compound & symmetry & functional & result \\
\hline
Ni₂Pt₃Cu₄ & C2/m & r²SCAN & ⟨V_Bader⟩(Ni) 10.6 Å³; ⟨V_Bader⟩(Pt) 17.1 Å³; ⟨V_Bader⟩(Cu) 10.6 Å³ \\
GdMnSi & P4/nmm & r²SCAN & ⟨V_Bader⟩(Gd) 20.2 Å³; ⟨V_Bader⟩(Mn) 13.8 Å³; ⟨V_Bader⟩(Si) 25.2 Å³ \\